Calculated properties

[r2SCAN] CaAg2Ga (Pnma): spin polarisation of the current, negative for the minority spin = 0.00 %, lowest plasma frequency of any direction = 2.09 eV, highest plasma frequency of any direction = 3.54 eV, resistivity times mean free path = 29.6 10⁻¹⁶ Ω m², resistivity times mean free path, along the best axis = 20.4 10⁻¹⁶ Ω m², resistivity times mean free path, along the worst axis = 50.3 10⁻¹⁶ Ω m²
[r2SCAN+rVV10] Nb3SeS3 (P21/m): spin polarisation of the current, negative for the minority spin = 0.00 %, root-mean-square Fermi velocity = 2.39 10⁵ m/s, lowest plasma frequency of any direction = 0.75 eV, resistivity times mean free path = 44.2 10⁻¹⁶ Ω m², resistivity times mean free path, along the best axis = 20.9 10⁻¹⁶ Ω m², resistivity times mean free path, along the worst axis = 169.5 10⁻¹⁶ Ω m²
[r2SCAN] B20 PtAl (P213): spin polarisation of the current, negative for the minority spin = 0.00 %, lowest plasma frequency of any direction = 2.91 eV, highest plasma frequency of any direction = 2.91 eV, resistivity times mean free path = 37.0 10⁻¹⁶ Ω m², resistivity times mean free path, along the best axis = 37.0 10⁻¹⁶ Ω m², resistivity times mean free path, along the worst axis = 37.0 10⁻¹⁶ Ω m²
[r2SCAN] Th4B2C5 (C2/m): spin polarisation of the current, negative for the minority spin = 0.00 %, lowest plasma frequency of any direction = 1.37 eV, highest plasma frequency of any direction = 1.80 eV, resistivity times mean free path = 62.9 10⁻¹⁶ Ω m², resistivity times mean free path, along the best axis = 50.5 10⁻¹⁶ Ω m², resistivity times mean free path, along the worst axis = 87.4 10⁻¹⁶ Ω m²